Simulation summary

formula  space group  system  method  result
Sc2 Se3  No. 70  -  r²SCAN  1D u_rms(Sc) at 298 K 0.093 Å; 1D u_rms(Se) at 298 K 0.089 Å
Au1 Cu1 Ga2 S4  No. 82  electron transport  HSE06 with spin–orbit coupling  600 K Seebeck coefficient when doped to 1e+18 carriers per cubic centimeter -357 uV/K; 600 K Seebeck coefficient when doped to 1e+19 carriers per cubic centimeter -173 uV/K; 600 K Seebeck coefficient when doped to 1e+20 carriers per cubic centimeter -55 uV/K
F1 O4 V2  No. 9  -  r2SCAN+U  average frequency weighted by the V partial VDOS 363 1/cm; average frequency weighted by the O partial VDOS 433 1/cm; average frequency weighted by the F partial VDOS 310 1/cm
Ge1 O6 Si2  No. 15  -  HSE  clamped-ion dielectric permittivity ε(∞) 2.35; refractive index n 1.53; double refraction 0.048; sub-bandgap reflectance 0.044; electronic polarisability 9.31 Å³ per formula unit